Relaxed structures from a DFT study of the etch step HF(g) → F (on 1 Ta) + H (on 1 OH) (HF splitting its H-F bond, starting over Ta and O) on amorphous Ta2O5 with 4.7 OH per nm²

They can include metastable forms, forms that only their symmetry keeps from distorting, and reference structures, such as a clean host or a free molecule. Many lattices were held, and may come from another functional. Learned potentials proposed many of the starting structures, and made any amorphous part.

A slab (1 F, 13 H, 66 O and 24 Ta atoms), relaxed in r2SCAN+rVV10 with the first 49 atoms held:
104
Lattice="11.1278 0 0 -0.443 11.4116 0 0 0 25" pbc="T T F"
H 3.724 9.519 6
H 2.882 7.387 6.176
O 2.842 9.295 6.318
O 2.924 6.495 6.567
H 0.595 9.244 6.573
H 1.854 0.684 7.546
O 0.745 9.534 7.479
H 6.773 5.905 7.679
O 9.882 7.999 7.74
O 7.698 6.181 7.752
O 4.599 10.291 7.785
O 2.536 0.328 8.125
O 4.84 5.154 8.054
Ta 2.679 9.712 8.248
Ta 3.183 6.081 8.387
O 7.596 0.341 8.471
O 9.711 10.951 8.577
H 5.228 4.593 8.747
O 1.61 5.16 8.701
O 10.525 2.332 8.774
O 10.202 5.142 8.752
Ta 9.133 6.652 8.841
O 3.209 7.957 8.753
Ta 5.841 0.005 9.033
O 1.934 2.64 8.963
Ta 10.502 9.309 9.037
O 4.866 1.625 9.154
Ta 9.224 1.087 9.33
Ta 0.371 3.85 9.551
O 7.918 2.576 9.663
O 1.227 9.525 9.707
Ta 3.028 1.444 9.814
O 8.508 8.423 9.819
O 3.427 10.754 9.916
O -0.254 7.551 10.129
O 3.652 5.793 10.381
O 8.093 5.995 10.474
O 5.946 4.169 10.618
O 5.814 10.594 10.649
Ta 7.89 4.029 10.814
O 9.86 3.814 10.904
O 9.649 0.663 11.041
O 5.704 8.032 10.97
O 10.435 9.963 11.014
O 1.763 1.004 11.234
O 3.557 2.826 11.165
O 1.224 3.877 11.188
Ta 7.494 7.897 11.373
O 2.809 8.551 11.393
Ta 4.328 4.612 11.557
Ta 0.79 8.428 11.562
Ta 4.362 9.533 11.554
Ta 0.214 0 12.231
O 1.259 6.771 12.437
O -0.04 2.035 12.541
O 7.713 9.394 12.476
O 3.767 11.147 12.523
O 8.003 3.514 12.591
Ta 1.951 2.715 12.715
O 10.229 8.077 12.737
O 0.998 9.998 12.713
O 5.376 5.53 12.869
Ta 10.037 3.583 12.992
O 2.927 4.585 12.973
O 9.978 5.423 12.969
O 7.702 6.812 12.993
O 4.902 8.997 13.325
O 3.573 2.234 13.638
O 9.673 11.111 13.695
O 1.587 0.873 13.787
O 0.798 3.916 13.86
Ta 1.751 5.837 14.04
Ta 3.427 0.334 14.087
Ta 9.638 6.979 14.096
Ta 8.179 10.133 14.197
Ta 6.505 5.911 14.328
O 3.057 7.161 14.313
O 6.634 11.208 14.259
O 9.397 3.1 14.739
O 0.142 6.613 14.931
O 2.855 9.977 14.927
O 8.657 8.451 14.966
Ta 4.141 8.585 15.009
O 8.331 5.608 15.129
O 6.243 4.238 15.228
O 5.665 7.191 15.281
O 4.717 0.742 15.49
Ta 7.953 3.637 15.837
O 2.376 5.326 15.884
Ta 6.41 0.17 16.097
O 7.291 1.926 16.165
O 5.282 9.678 16.167
O 7.953 10.676 16.198
H 1.885 4.672 16.391
H 3.036 6.715 16.658
O 3.378 7.642 16.836
H 8.234 10.087 16.905
H 5.418 9.079 17.442
O 8.453 4.121 17.591
H 3.957 7.676 17.62
O 6.335 0.121 18.005
H 8.307 3.592 18.38
F 5.373 8.671 18.36
H 5.729 10.783 18.588

A slab (1 F, 13 H, 66 O and 24 Ta atoms), relaxed in r2SCAN+rVV10 with the first 49 atoms held:
104
Lattice="11.1278 0 0 -0.443 11.4116 0 0 0 25" pbc="T T F"
H 3.724 9.519 6
H 2.882 7.387 6.176
O 2.842 9.295 6.318
O 2.924 6.495 6.567
H 0.595 9.244 6.573
H 1.854 0.684 7.546
O 0.745 9.534 7.479
H 6.773 5.905 7.679
O 9.882 7.999 7.74
O 7.698 6.181 7.752
O 4.599 10.291 7.785
O 2.536 0.328 8.125
O 4.84 5.154 8.054
Ta 2.679 9.712 8.248
Ta 3.183 6.081 8.387
O 7.596 0.341 8.471
O 9.711 10.951 8.577
H 5.228 4.593 8.747
O 1.61 5.16 8.701
O 10.525 2.332 8.774
O 10.202 5.142 8.752
Ta 9.133 6.652 8.841
O 3.209 7.957 8.753
Ta 5.841 0.005 9.033
O 1.934 2.64 8.963
Ta 10.502 9.309 9.037
O 4.866 1.625 9.154
Ta 9.224 1.087 9.33
Ta 0.371 3.85 9.551
O 7.918 2.576 9.663
O 1.227 9.525 9.707
Ta 3.028 1.444 9.814
O 8.508 8.423 9.819
O 3.427 10.754 9.916
O -0.254 7.551 10.129
O 3.652 5.793 10.381
O 8.093 5.995 10.474
O 5.946 4.169 10.618
O 5.814 10.594 10.649
Ta 7.89 4.029 10.814
O 9.86 3.814 10.904
O 9.649 0.663 11.041
O 5.704 8.032 10.97
O 10.435 9.963 11.014
O 1.763 1.004 11.234
O 3.557 2.826 11.165
O 1.224 3.877 11.188
Ta 7.494 7.897 11.373
O 2.809 8.551 11.393
Ta 0.811 8.441 11.545
Ta 4.332 4.61 11.554
Ta 4.381 9.515 11.614
Ta -0.214 11.41 12.222
O 1.199 6.781 12.449
O 7.695 9.414 12.467
O 3.769 11.205 12.513
O -0.045 2.03 12.557
O 8.012 3.514 12.589
Ta 1.952 2.708 12.717
O 10.193 8.116 12.708
O 0.992 9.987 12.727
O 5.383 5.492 12.9
Ta 10.046 3.601 12.972
O 2.924 4.595 12.962
O 9.973 5.445 12.973
O 7.693 6.824 13.001
O 4.829 8.995 13.341
O 3.569 2.28 13.68
O 9.692 11.115 13.695
O 1.621 0.871 13.767
O 0.791 3.924 13.835
Ta 1.767 5.828 14.017
Ta 3.474 0.366 14.088
Ta 9.616 7.027 14.056
O 3.107 7.121 14.208
Ta 8.179 10.167 14.164
O 6.693 11.318 14.256
Ta 6.484 5.942 14.354
O 9.402 3.176 14.745
O 0.108 6.643 14.969
O 8.638 8.485 14.962
O 2.895 10.053 14.997
O 8.345 5.677 15.128
Ta 4.008 8.523 15.149
O 6.288 4.323 15.345
O 5.676 7.26 15.287
O 4.816 0.783 15.472
O 2.265 5.309 15.849
Ta 8.053 3.773 15.902
Ta 6.523 0.354 16.093
O 5.417 9.691 16.129
O 7.986 10.749 16.181
O 7.366 2.041 16.283
H 1.708 4.798 16.446
H -0.065 6.197 16.395
H 6.084 9.097 16.498
H 2.957 6.882 16.77
O 3.32 7.791 16.756
H 8.395 10.307 16.931
F 10.892 5.835 17.294
O 8.7 4.284 17.573
H 9.465 4.894 17.649
O 6.318 0.137 17.98
H 5.426 10.84 18.447

A slab (1 F, 13 H, 66 O and 24 Ta atoms), relaxed in r2SCAN+rVV10 with the first 49 atoms held:
104
Lattice="11.1278 0 0 -0.443 11.4116 0 0 0 25" pbc="T T F"
H 3.724 9.519 6
H 2.882 7.387 6.176
O 2.842 9.295 6.318
O 2.924 6.495 6.567
H 0.595 9.244 6.573
H 1.854 0.684 7.546
O 0.745 9.534 7.479
H 6.773 5.905 7.679
O 9.882 7.999 7.74
O 7.698 6.181 7.752
O 4.599 10.291 7.785
O 2.536 0.328 8.125
O 4.84 5.154 8.054
Ta 2.679 9.712 8.248
Ta 3.183 6.081 8.387
O 7.596 0.341 8.471
O 9.711 10.951 8.577
H 5.228 4.593 8.747
O 1.61 5.16 8.701
O 10.525 2.332 8.774
O 10.202 5.142 8.752
Ta 9.133 6.652 8.841
O 3.209 7.957 8.753
Ta 5.841 0.005 9.033
O 1.934 2.64 8.963
Ta 10.502 9.309 9.037
O 4.866 1.625 9.154
Ta 9.224 1.087 9.33
Ta 0.371 3.85 9.551
O 7.918 2.576 9.663
O 1.227 9.525 9.707
Ta 3.028 1.444 9.814
O 8.508 8.423 9.819
O 3.427 10.754 9.916
O -0.254 7.551 10.129
O 3.652 5.793 10.381
O 8.093 5.995 10.474
O 5.946 4.169 10.618
O 5.814 10.594 10.649
Ta 7.89 4.029 10.814
O 9.86 3.814 10.904
O 9.649 0.663 11.041
O 5.704 8.032 10.97
O 10.435 9.963 11.014
O 1.763 1.004 11.234
O 3.557 2.826 11.165
O 1.224 3.877 11.188
Ta 7.494 7.897 11.373
O 2.809 8.551 11.393
Ta 4.326 4.61 11.557
Ta 0.808 8.428 11.555
Ta 4.375 9.522 11.598
Ta -0.211 11.405 12.219
O 1.212 6.8 12.479
O 7.69 9.416 12.464
O 3.761 11.197 12.511
O -0.043 2.027 12.556
O 8.009 3.507 12.587
Ta 1.956 2.704 12.715
O 10.176 8.105 12.706
O 0.991 9.982 12.728
O 5.379 5.486 12.904
Ta 10.036 3.589 12.97
O 2.916 4.589 12.961
O 9.972 5.434 12.989
O 7.676 6.822 13.007
O 4.849 9.021 13.337
O 3.578 2.271 13.668
O 9.701 11.105 13.694
O 1.624 0.869 13.77
O 0.786 3.91 13.839
Ta 3.473 0.362 14.09
Ta 1.723 5.782 14.051
Ta 9.603 7.026 14.064
O 3.067 7.147 14.204
Ta 8.178 10.177 14.158
O 6.726 11.37 14.24
Ta 6.476 5.925 14.362
O 9.391 3.156 14.74
O 0.09 6.641 14.982
O 8.621 8.488 14.961
O 2.897 10.038 14.985
O 8.332 5.672 15.132
Ta 4.012 8.5 15.086
O 6.29 4.297 15.331
O 5.621 7.209 15.317
O 4.819 0.774 15.471
O 2.272 5.284 15.81
Ta 8.057 3.758 15.908
O 5.478 9.689 16.043
Ta 6.531 0.346 16.082
O 8.012 10.77 16.169
O 7.362 2.04 16.319
H 6.114 9.088 16.449
H 2.68 5.882 16.453
H -0.121 6.274 16.482
O 3.333 7.908 16.811
H 8.398 10.306 16.918
F 10.719 6.102 17.395
H 2.762 8.374 17.425
O 8.727 4.294 17.56
H 9.446 4.96 17.643
O 6.335 0.09 17.968
H 5.501 10.756 18.429

A slab (1 F, 13 H, 66 O and 24 Ta atoms), relaxed in r2SCAN+rVV10 with the first 49 atoms held:
104
Lattice="11.1278 0 0 -0.443 11.4116 0 0 0 25" pbc="T T F"
H 3.724 9.519 6
H 2.882 7.387 6.176
O 2.842 9.295 6.318
O 2.924 6.495 6.567
H 0.595 9.244 6.573
H 1.854 0.684 7.546
O 0.745 9.534 7.479
H 6.773 5.905 7.679
O 9.882 7.999 7.74
O 7.698 6.181 7.752
O 4.599 10.291 7.785
O 2.536 0.328 8.125
O 4.84 5.154 8.054
Ta 2.679 9.712 8.248
Ta 3.183 6.081 8.387
O 7.596 0.341 8.471
O 9.711 10.951 8.577
H 5.228 4.593 8.747
O 1.61 5.16 8.701
O 10.525 2.332 8.774
O 10.202 5.142 8.752
Ta 9.133 6.652 8.841
O 3.209 7.957 8.753
Ta 5.841 0.005 9.033
O 1.934 2.64 8.963
Ta 10.502 9.309 9.037
O 4.866 1.625 9.154
Ta 9.224 1.087 9.33
Ta 0.371 3.85 9.551
O 7.918 2.576 9.663
O 1.227 9.525 9.707
Ta 3.028 1.444 9.814
O 8.508 8.423 9.819
O 3.427 10.754 9.916
O -0.254 7.551 10.129
O 3.652 5.793 10.381
O 8.093 5.995 10.474
O 5.946 4.169 10.618
O 5.814 10.594 10.649
Ta 7.89 4.029 10.814
O 9.86 3.814 10.904
O 9.649 0.663 11.041
O 5.704 8.032 10.97
O 10.435 9.963 11.014
O 1.763 1.004 11.234
O 3.557 2.826 11.165
O 1.224 3.877 11.188
Ta 7.494 7.897 11.373
O 2.809 8.551 11.393
Ta 4.322 4.598 11.545
Ta 0.811 8.429 11.548
Ta 4.376 9.523 11.608
Ta -0.2 11.406 12.216
O 1.202 6.762 12.411
O 7.704 9.402 12.475
O 3.785 11.226 12.511
O -0.04 2.024 12.58
O 7.983 3.482 12.568
Ta 1.941 2.735 12.727
O 10.193 8.094 12.74
O 0.996 9.982 12.727
O 2.912 4.611 12.948
O 5.369 5.446 12.929
Ta 10.001 3.566 13.012
O 9.901 5.417 13.031
O 7.675 6.819 13.016
O 4.83 9.004 13.336
O 3.591 2.333 13.709
O 9.723 11.091 13.702
O 1.668 0.887 13.765
O 0.778 3.937 13.837
Ta 1.75 5.851 14.028
Ta 3.52 0.41 14.092
Ta 9.646 7.007 14.101
O 3.06 7.181 14.224
Ta 8.209 10.151 14.173
Ta 6.513 5.94 14.319
O 6.749 11.335 14.263
O 9.318 3.146 14.721
O 0.145 6.659 14.93
H 5.579 3.5 15.024
O 8.623 8.464 14.983
O 2.94 10.108 15.024
Ta 4.019 8.552 15.146
O 6.3 4.135 15.16
O 8.268 5.623 15.232
O 5.653 7.216 15.248
O 4.896 0.845 15.454
O 2.335 5.265 15.821
Ta 6.594 0.377 16.101
O 5.475 9.689 16.092
Ta 8.21 3.79 16.162
O 8.041 10.765 16.188
H 1.795 4.656 16.335
O 7.4 2.064 16.356
H 6.133 9.091 16.471
H 3.029 6.908 16.798
O 3.378 7.819 16.776
H 8.442 10.328 16.945
O 9.728 3.758 17.303
F 7.308 4.636 17.622
O 6.341 0.095 17.977
H 9.643 4.058 18.214
H 5.451 10.758 18.378

A slab (1 F, 13 H, 66 O and 24 Ta atoms), relaxed in r2SCAN+rVV10 with the first 49 atoms held:
104
Lattice="11.1278 0 0 -0.443 11.4116 0 0 0 25" pbc="T T F"
H 3.724 9.519 6
H 2.882 7.387 6.176
O 2.842 9.295 6.318
O 2.924 6.495 6.567
H 0.595 9.244 6.573
H 1.854 0.684 7.546
O 0.745 9.534 7.479
H 6.773 5.905 7.679
O 9.882 7.999 7.74
O 7.698 6.181 7.752
O 4.599 10.291 7.785
O 2.536 0.328 8.125
O 4.84 5.154 8.054
Ta 2.679 9.712 8.248
Ta 3.183 6.081 8.387
O 7.596 0.341 8.471
O 9.711 10.951 8.577
H 5.228 4.593 8.747
O 1.61 5.16 8.701
O 10.525 2.332 8.774
O 10.202 5.142 8.752
Ta 9.133 6.652 8.841
O 3.209 7.957 8.753
Ta 5.841 0.005 9.033
O 1.934 2.64 8.963
Ta 10.502 9.309 9.037
O 4.866 1.625 9.154
Ta 9.224 1.087 9.33
Ta 0.371 3.85 9.551
O 7.918 2.576 9.663
O 1.227 9.525 9.707
Ta 3.028 1.444 9.814
O 8.508 8.423 9.819
O 3.427 10.754 9.916
O -0.254 7.551 10.129
O 3.652 5.793 10.381
O 8.093 5.995 10.474
O 5.946 4.169 10.618
O 5.814 10.594 10.649
Ta 7.89 4.029 10.814
O 9.86 3.814 10.904
O 9.649 0.663 11.041
O 5.704 8.032 10.97
O 10.435 9.963 11.014
O 1.763 1.004 11.234
O 3.557 2.826 11.165
O 1.224 3.877 11.188
Ta 7.494 7.897 11.373
O 2.809 8.551 11.393
Ta 4.323 4.598 11.544
Ta 0.811 8.432 11.548
Ta 4.377 9.524 11.607
Ta -0.201 11.408 12.216
O 1.203 6.762 12.412
O 7.708 9.401 12.475
O 3.785 11.228 12.507
O -0.039 2.025 12.581
O 7.979 3.485 12.567
Ta 1.941 2.735 12.729
O 10.201 8.095 12.748
O 0.998 9.985 12.725
O 5.374 5.443 12.926
Ta 9.997 3.565 13.012
O 2.914 4.61 12.952
O 9.905 5.416 13.032
O 7.681 6.818 13.016
O 4.84 9.011 13.332
O 3.591 2.332 13.708
O 9.725 11.09 13.704
O 1.667 0.888 13.769
O 0.781 3.933 13.848
Ta 1.757 5.855 14.023
Ta 3.522 0.407 14.09
Ta 9.649 7.005 14.104
O 3.07 7.185 14.205
Ta 8.21 10.15 14.174
Ta 6.521 5.931 14.317
O 6.754 11.337 14.265
O 9.307 3.134 14.707
O 0.149 6.648 14.932
H 5.588 3.49 14.994
O 8.625 8.463 14.984
O 2.944 10.105 15.019
Ta 4.026 8.55 15.14
O 6.301 4.127 15.153
O 8.275 5.614 15.234
O 5.657 7.208 15.242
O 4.898 0.841 15.45
O 2.354 5.301 15.828
Ta 6.594 0.376 16.103
O 5.482 9.686 16.087
Ta 8.216 3.787 16.183
O 8.046 10.768 16.192
O 7.397 2.066 16.355
H 1.793 4.786 16.416
H 6.128 9.089 16.488
H 3.03 6.9 16.771
O 3.38 7.813 16.762
H 10.531 3.188 16.928
H 8.432 10.312 16.946
O 9.769 3.665 17.273
F 7.387 4.655 17.641
O 6.335 0.097 17.973
H 5.458 10.77 18.406

A slab (1 F, 13 H, 66 O and 24 Ta atoms), relaxed in r2SCAN+rVV10 with the first 49 atoms held:
104
Lattice="11.1278 0 0 -0.443 11.4116 0 0 0 25" pbc="T T F"
H 3.724 9.519 6
H 2.882 7.387 6.176
O 2.842 9.295 6.318
O 2.924 6.495 6.567
H 0.595 9.244 6.573
H 1.854 0.684 7.546
O 0.745 9.534 7.479
H 6.773 5.905 7.679
O 9.882 7.999 7.74
O 7.698 6.181 7.752
O 4.599 10.291 7.785
O 2.536 0.328 8.125
O 4.84 5.154 8.054
Ta 2.679 9.712 8.248
Ta 3.183 6.081 8.387
O 7.596 0.341 8.471
O 9.711 10.951 8.577
H 5.228 4.593 8.747
O 1.61 5.16 8.701
O 10.525 2.332 8.774
O 10.202 5.142 8.752
Ta 9.133 6.652 8.841
O 3.209 7.957 8.753
Ta 5.841 0.005 9.033
O 1.934 2.64 8.963
Ta 10.502 9.309 9.037
O 4.866 1.625 9.154
Ta 9.224 1.087 9.33
Ta 0.371 3.85 9.551
O 7.918 2.576 9.663
O 1.227 9.525 9.707
Ta 3.028 1.444 9.814
O 8.508 8.423 9.819
O 3.427 10.754 9.916
O -0.254 7.551 10.129
O 3.652 5.793 10.381
O 8.093 5.995 10.474
O 5.946 4.169 10.618
O 5.814 10.594 10.649
Ta 7.89 4.029 10.814
O 9.86 3.814 10.904
O 9.649 0.663 11.041
O 5.704 8.032 10.97
O 10.435 9.963 11.014
O 1.763 1.004 11.234
O 3.557 2.826 11.165
O 1.224 3.877 11.188
Ta 7.494 7.897 11.373
O 2.809 8.551 11.393
Ta 4.315 4.597 11.546
Ta 0.815 8.421 11.559
Ta 4.372 9.53 11.602
Ta -0.194 11.405 12.211
O 1.243 6.781 12.457
O 7.711 9.4 12.476
O 3.799 11.238 12.5
O -0.043 2.023 12.584
O 7.978 3.476 12.567
Ta 1.942 2.743 12.726
O 1.003 9.983 12.72
O 10.208 8.086 12.764
O 2.895 4.631 12.929
O 5.367 5.442 12.931
Ta 9.989 3.557 13.015
O 9.892 5.414 13.033
O 7.665 6.824 13.027
O 4.823 9.008 13.335
O 3.604 2.361 13.696
O 9.743 11.079 13.704
O 1.687 0.9 13.758
O 0.764 3.936 13.834
Ta 3.543 0.437 14.082
Ta 1.711 5.809 14.074
Ta 9.633 6.997 14.112
Ta 8.22 10.157 14.172
O 6.791 11.376 14.249
Ta 6.503 5.932 14.325
O 2.948 7.264 14.342
O 9.303 3.149 14.724
H 5.605 3.465 14.966
O 0.12 6.608 14.975
O 8.616 8.461 14.988
O 2.953 10.145 15
O 6.299 4.118 15.147
Ta 4.018 8.574 15.136
O 8.256 5.628 15.242
O 5.586 7.165 15.268
O 4.932 0.866 15.433
O 2.449 5.123 15.719
O 5.555 9.689 16.014
Ta 6.618 0.38 16.093
Ta 8.209 3.792 16.18
O 8.078 10.784 16.182
H 3.173 5.455 16.256
O 7.417 2.064 16.391
H 6.175 9.092 16.453
O 3.447 8.084 16.913
H 8.461 10.327 16.936
H 2.646 7.618 17.167
O 9.713 3.781 17.32
F 7.267 4.656 17.604
O 6.325 0.054 17.955
H 9.702 4.12 18.219
H 5.413 10.713 18.325

A slab (1 F, 13 H, 66 O and 24 Ta atoms), relaxed in r2SCAN+rVV10 with the first 49 atoms held:
104
Lattice="11.1278 0 0 -0.443 11.4116 0 0 0 25" pbc="T T F"
H 3.724 9.519 6
H 2.882 7.387 6.176
O 2.842 9.295 6.318
O 2.924 6.495 6.567
H 0.595 9.244 6.573
H 1.854 0.684 7.546
O 0.745 9.534 7.479
H 6.773 5.905 7.679
O 9.882 7.999 7.74
O 7.698 6.181 7.752
O 4.599 10.291 7.785
O 2.536 0.328 8.125
O 4.84 5.154 8.054
Ta 2.679 9.712 8.248
Ta 3.183 6.081 8.387
O 7.596 0.341 8.471
O 9.711 10.951 8.577
H 5.228 4.593 8.747
O 1.61 5.16 8.701
O 10.525 2.332 8.774
O 10.202 5.142 8.752
Ta 9.133 6.652 8.841
O 3.209 7.957 8.753
Ta 5.841 0.005 9.033
O 1.934 2.64 8.963
Ta 10.502 9.309 9.037
O 4.866 1.625 9.154
Ta 9.224 1.087 9.33
Ta 0.371 3.85 9.551
O 7.918 2.576 9.663
O 1.227 9.525 9.707
Ta 3.028 1.444 9.814
O 8.508 8.423 9.819
O 3.427 10.754 9.916
O -0.254 7.551 10.129
O 3.652 5.793 10.381
O 8.093 5.995 10.474
O 5.946 4.169 10.618
O 5.814 10.594 10.649
Ta 7.89 4.029 10.814
O 9.86 3.814 10.904
O 9.649 0.663 11.041
O 5.704 8.032 10.97
O 10.435 9.963 11.014
O 1.763 1.004 11.234
O 3.557 2.826 11.165
O 1.224 3.877 11.188
Ta 7.494 7.897 11.373
O 2.809 8.551 11.393
Ta 0.811 8.433 11.547
Ta 4.331 4.616 11.557
Ta 4.379 9.513 11.613
Ta 0.226 0.006 12.21
O 1.224 6.765 12.414
O -0.055 2.042 12.542
O 7.712 9.418 12.454
O 3.734 11.196 12.494
O 8.004 3.507 12.592
Ta 1.943 2.719 12.71
O 10.217 8.114 12.727
O 1.008 10.005 12.714
O 5.367 5.547 12.887
Ta 10.032 3.596 12.991
O 2.929 4.581 12.961
O 9.949 5.442 12.978
O 7.697 6.837 13.005
O 4.823 9.019 13.354
O 3.544 2.242 13.672
O 9.698 11.112 13.695
O 1.565 0.876 13.771
O 0.788 3.933 13.836
Ta 1.75 5.831 14.02
Ta 3.395 0.325 14.057
Ta 9.657 7.014 14.082
O 3.091 7.142 14.213
Ta 8.202 10.145 14.154
O 6.659 11.266 14.196
Ta 6.468 5.995 14.341
O 9.418 3.19 14.768
O 0.152 6.649 14.918
O 8.659 8.49 14.967
O 2.857 10.038 15.011
O 8.321 5.693 15.157
Ta 3.988 8.52 15.157
O 6.235 4.362 15.299
O 5.689 7.328 15.288
O 4.749 0.76 15.441
O 2.333 5.287 15.828
Ta 7.991 3.795 15.858
Ta 6.473 0.344 15.962
O 7.284 2.04 16.074
O 7.954 10.765 16.142
O 5.347 9.749 16.23
H 1.819 4.66 16.347
H 6.022 9.156 16.586
H 2.975 6.855 16.758
O 3.33 7.767 16.768
H 8.377 10.37 16.91
O 8.452 4.067 17.636
O 6.449 0.349 17.961
H 8.209 3.402 18.329
H 5.547 11.087 18.471
H 7.149 1.398 18.716
F 7.648 2.112 19.186

A slab (1 F, 13 H, 66 O and 24 Ta atoms), relaxed in r2SCAN+rVV10 with the first 49 atoms held:
104
Lattice="11.1278 0 0 -0.443 11.4116 0 0 0 25" pbc="T T F"
H 3.724 9.519 6
H 2.882 7.387 6.176
O 2.842 9.295 6.318
O 2.924 6.495 6.567
H 0.595 9.244 6.573
H 1.854 0.684 7.546
O 0.745 9.534 7.479
H 6.773 5.905 7.679
O 9.882 7.999 7.74
O 7.698 6.181 7.752
O 4.599 10.291 7.785
O 2.536 0.328 8.125
O 4.84 5.154 8.054
Ta 2.679 9.712 8.248
Ta 3.183 6.081 8.387
O 7.596 0.341 8.471
O 9.711 10.951 8.577
H 5.228 4.593 8.747
O 1.61 5.16 8.701
O 10.525 2.332 8.774
O 10.202 5.142 8.752
Ta 9.133 6.652 8.841
O 3.209 7.957 8.753
Ta 5.841 0.005 9.033
O 1.934 2.64 8.963
Ta 10.502 9.309 9.037
O 4.866 1.625 9.154
Ta 9.224 1.087 9.33
Ta 0.371 3.85 9.551
O 7.918 2.576 9.663
O 1.227 9.525 9.707
Ta 3.028 1.444 9.814
O 8.508 8.423 9.819
O 3.427 10.754 9.916
O -0.254 7.551 10.129
O 3.652 5.793 10.381
O 8.093 5.995 10.474
O 5.946 4.169 10.618
O 5.814 10.594 10.649
Ta 7.89 4.029 10.814
O 9.86 3.814 10.904
O 9.649 0.663 11.041
O 5.704 8.032 10.97
O 10.435 9.963 11.014
O 1.763 1.004 11.234
O 3.557 2.826 11.165
O 1.224 3.877 11.188
Ta 7.494 7.897 11.373
O 2.809 8.551 11.393
Ta 4.335 4.611 11.561
Ta 0.806 8.44 11.553
Ta 4.375 9.517 11.603
Ta 0.228 0.025 12.194
O 1.233 6.782 12.437
O 7.757 9.43 12.417
O 3.715 11.208 12.463
O 11.044 2.057 12.55
O 7.989 3.485 12.581
Ta 1.911 2.745 12.715
O 1.025 10.027 12.701
O 10.226 8.129 12.75
O 5.381 5.485 12.932
O 9.927 5.453 12.948
Ta 9.988 3.6 13.03
O 2.923 4.598 12.968
O 7.681 6.854 13.014
O 4.823 9.056 13.356
O 3.513 2.248 13.66
O 9.734 11.103 13.708
O 1.533 0.89 13.765
O 0.776 3.957 13.842
Ta 3.359 0.326 14.017
Ta 1.764 5.842 14.034
O 6.675 11.226 14.034
Ta 9.659 6.989 14.082
Ta 8.25 10.111 14.115
O 3.092 7.185 14.249
Ta 6.467 6.003 14.385
O 9.368 3.291 14.787
O 0.149 6.627 14.922
O 8.682 8.493 14.979
O 2.87 10.074 15.027
O 8.317 5.718 15.164
Ta 4.013 8.555 15.164
O 4.771 0.814 15.333
O 5.723 7.41 15.277
O 6.259 4.465 15.47
Ta 6.52 0.4 15.717
O 7.403 2.019 15.743
O 2.327 5.319 15.854
Ta 8.027 3.858 16.048
O 7.924 10.774 16.098
O 5.336 9.893 16.282
H 1.737 4.782 16.394
H 5.996 9.304 16.67
H 3.027 6.905 16.788
O 3.391 7.815 16.8
H 8.279 10.272 16.837
O 9.346 4.347 17.353
F 7.087 3.379 17.791
O 6.42 0.895 17.869
H 6.624 1.88 17.949
H 9.098 4.362 18.282
H 5.635 0.682 18.386

A slab (1 F, 13 H, 66 O and 24 Ta atoms), relaxed in r2SCAN+rVV10 with the first 49 atoms held:
104
Lattice="11.1278 0 0 -0.443 11.4116 0 0 0 25" pbc="T T F"
H 3.724 9.519 6
H 2.882 7.387 6.176
O 2.842 9.295 6.318
O 2.924 6.495 6.567
H 0.595 9.244 6.573
H 1.854 0.684 7.546
O 0.745 9.534 7.479
H 6.773 5.905 7.679
O 9.882 7.999 7.74
O 7.698 6.181 7.752
O 4.599 10.291 7.785
O 2.536 0.328 8.125
O 4.84 5.154 8.054
Ta 2.679 9.712 8.248
Ta 3.183 6.081 8.387
O 7.596 0.341 8.471
O 9.711 10.951 8.577
H 5.228 4.593 8.747
O 1.61 5.16 8.701
O 10.525 2.332 8.774
O 10.202 5.142 8.752
Ta 9.133 6.652 8.841
O 3.209 7.957 8.753
Ta 5.841 0.005 9.033
O 1.934 2.64 8.963
Ta 10.502 9.309 9.037
O 4.866 1.625 9.154
Ta 9.224 1.087 9.33
Ta 0.371 3.85 9.551
O 7.918 2.576 9.663
O 1.227 9.525 9.707
Ta 3.028 1.444 9.814
O 8.508 8.423 9.819
O 3.427 10.754 9.916
O -0.254 7.551 10.129
O 3.652 5.793 10.381
O 8.093 5.995 10.474
O 5.946 4.169 10.618
O 5.814 10.594 10.649
Ta 7.89 4.029 10.814
O 9.86 3.814 10.904
O 9.649 0.663 11.041
O 5.704 8.032 10.97
O 10.435 9.963 11.014
O 1.763 1.004 11.234
O 3.557 2.826 11.165
O 1.224 3.877 11.188
Ta 7.494 7.897 11.373
O 2.809 8.551 11.393
Ta 4.322 4.61 11.557
Ta 0.8 8.419 11.56
Ta 4.369 9.528 11.578
Ta -0.213 11.403 12.224
O 1.251 6.772 12.442
O 7.701 9.4 12.478
O 3.784 11.187 12.515
O -0.038 2.029 12.556
O 8.006 3.509 12.591
Ta 1.954 2.717 12.712
O 10.214 8.084 12.724
O 0.994 9.985 12.722
O 5.374 5.513 12.879
Ta 10.032 3.583 12.982
O 2.911 4.604 12.951
O 9.97 5.423 12.995
O 7.702 6.815 13
O 4.862 8.998 13.334
O 3.583 2.287 13.659
O 9.686 11.109 13.689
O 1.631 0.879 13.775
O 0.79 3.912 13.854
Ta 3.483 0.382 14.085
Ta 1.715 5.809 14.062
Ta 9.634 7.009 14.096
Ta 8.181 10.157 14.185
Ta 6.493 5.922 14.327
O 6.672 11.289 14.257
O 2.999 7.18 14.358
O 9.4 3.139 14.753
O 0.129 6.627 14.942
O 8.657 8.483 14.973
O 2.895 10.051 14.963
Ta 4.06 8.559 15.054
O 8.339 5.659 15.156
O 5.641 7.205 15.25
O 6.284 4.265 15.273
O 4.805 0.799 15.474
O 2.37 5.207 15.815
Ta 8.024 3.75 15.884
Ta 6.511 0.317 16.094
O 5.439 9.696 16.092
H 2.024 4.42 16.246
O 8.018 10.774 16.181
O 7.359 2.024 16.277
H 3.189 7.023 16.943
O 3.54 7.928 16.91
H 8.33 10.232 16.912
H 5.615 9.282 16.966
O 8.575 4.229 17.622
H 4.346 8.321 17.919
O 6.308 0.067 17.968
H 8.489 3.71 18.426
F 5.096 8.754 18.5
H 5.552 10.711 18.467
